With MACE-MPA-0 (machine-learned potential), we obtain for Y2Ag2Ga (No. 65) an average volume per atom of 22.8 Å3/atom.

Calculations on Ti2Bi (No. 139) ((100)-plane biaxial strain: +3%) with AM05 yield a calculated E_gap of 0.00 eV.

With r2SCAN+D3(BJ)-ATM, we obtain for davemaoite (calcium metasilicate) (No. 221) a lowest Γ-point phonon frequency excluding acoustic modes (imaginary reported as negative) of 238.0 cm⁻¹, a mean high-frequency relative permittivity of 3.546, a n_avg (long-wavelength limit, mean over directions) of 1.883 and a birefringence n∥ − n⊥ relative to the optic axis of 0.000. Experiment gives CaSiO3 (wollastonite, P-1) a refractive index of 1.63 (at 589 nm). Experiment gives CaSiO3 (wollastonite, triclinic, P-1) a size of the birefringence of 0.014 (at 589 nm, natural mineral).

Calculations on CsRbK2Cl4 (No. 10) with r2SCAN yield a lowest Γ-point phonon frequency excluding acoustic modes (imaginary reported as negative) of 40.39 cm⁻¹, a mean high-frequency relative permittivity of 2.281 and a n_avg (long-wavelength limit, mean over directions) of 1.510.

Calculations on Cd2Zn3S3Se2 (No. 160) with MS0 yield an average volume per atom of 23.2 Å3/atom.

With PBEsol, we obtain for NaLi2VS2Se2 (No. 35) a total (electronic + ionic) dielectric constant of 4.4.

With r2SCAN, we obtain for GeSi2 (No. 156) an average volume per atom of 20.9 Å3/atom.

With r2SCANh, we obtain for SrCaPbSnO6 (Pc) an E_mix (ref. Sr2PbSnO6 and Ca2PbSnO6, both P21/c) of 7.785 meV/atom.

Calculations on wurtzite cadmium selenide (No. 186) ((11-20)-plane biaxial strain: -1.5%) with PBEsol+D3(BJ) yield an E(ε) − E(0) of 2.566 meV/atom and a mean in-plane stress σ∥ (positive = tensile) of -0.919 GPa.

With PBEsol, we obtain for ordered Ba1.5Ca0.5Mg (No. 123) an electrical resistivity at 300 K of 60.1 micro-ohm cm.

With r2SCAN, we obtain for Mg3Te2S (No. 9) a lowest Γ-point phonon frequency excluding acoustic modes (imaginary reported as negative) of 47.41 cm⁻¹, a mean high-frequency relative permittivity of 4.699 and a n_avg (long-wavelength limit, mean over directions) of 2.168.

Calculations on PInO3 (No. 36) with PBEsol yield an average volume per atom of 13.4 Å3/atom.

Calculations on CaMg2Pd3 (No. 123) (constrained to the CaMg2Ag3 lattice) with HSE06 yield a calculated E_gap of 0.00 eV.

With revTPSS, we obtain for CaNiCuSi (No. 186) a DOS within ~0.2 eV of EF of 0.404 states/eV per atom.

With LDA, we obtain for NaLi2Sb (R3m) (remark: doubtful) a harmonic mean of the directional hole effective masses of 0.272 m_0.

Calculations on La2PdAl6 (No. 164) with PBEsol yield an elastic stiffness c33 of 113.7 GPa, an elastic stiffness c44 of 46.71 GPa, a Poisson's ratio (Voigt–Reuss–Hill average) of 0.294, a longitudinal sound speed in the polycrystalline material of 5.111 km/s, a transverse sound velocity vt of the polycrystalline aggregate of 2.763 km/s and a Debye characteristic temperature from elastic data of 337.2 K.

With HSE06, we obtain for WSiGe (P3212) a calculated E_gap of 0.30 eV.

Calculations on GeSi7C2 (R3m) (-3% biaxial strain in the (0001) plane, other dimensions held) with GFN1-xTB (tight binding) yield a calculated E_gap of 0.00 eV.

With r2SCAN, we obtain for PbZrO3 (P21/m) (at 16 GPa) a lowest Γ-point phonon frequency excluding acoustic modes (imaginary reported as negative) of 64.67 cm⁻¹, a mean high-frequency relative permittivity of 6.096 and a n_avg (long-wavelength limit, mean over directions) of 2.469. Experimentally, PbZrO3 (Pbam) at ambient pressure has an electronic permittivity of 4.8 and a refractive index of 2.2 (at 589 nm, greatest principal value).

With r2SCAN, we obtain for CuIn2 (No. 225) a cell parameter a of 6.300 Å, a calculated density of 7.789 g cm⁻³, a mean nearest-neighbour distance of 2.728 Å and an average distance from Cu to its 8 nearest neighbors of 2.728 Å.

With r2SCAN, we obtain for PdNiSi2 (No. 8) an enthalpy of formation of -0.26 eV atom⁻¹.

With HSE06, we obtain for PbGe4S2Se3 (No. 160) an average volume per atom of 23.5 Å3/atom.

Calculations on Zr5TiZn2In4 (No. 139) with BEEF-vdW yield a DOS within ~0.4 eV of EF of 0.824 states/eV per atom and an E_mix (ref. Zr3ZnIn2 and Ti3ZnIn2, both P4/mmm) of 6.125 meV/atom.

Calculations on ordered AlP0.5Sb0.5 (No. 122) with LDA yield an enthalpy of formation of -0.34 eV atom⁻¹.